reaction Ir(hfac)(CO)2* → Ir(hfac)(CO)* + CO* on Ir(211) precovered with 2.2 Si per nm², 1.82 nm² cell, hfac: hexafluoroacetylacetonate by RPBE//rev-vdW-DF2 → activation barrier from the adsorbed reactant 0.15 eV, energy of the transition state relative to the gas-phase reactant -0.67 eV
Si0.5Ge0.5(100)-(2×1) slab whose dimer atoms each carry one H, Cl atom (in Cl3Ga; bonded to Ga, and to Si of the surface) of reacted GaCl3 (inserted into a surface Ge-Si bond), θ = 0.82 nm⁻² by r2SCAN on r2SCAN+rVV10 geometries (remark: one random arrangement of the alloy; other products may be lower) → Bader charge of Cl (ground state) -0.72 e, Bader charge of Cl (with the core hole, counting its charge) -0.04 e, adsorbate's gain of Bader electrons with the core hole (which overstates the charge transfer) 0.30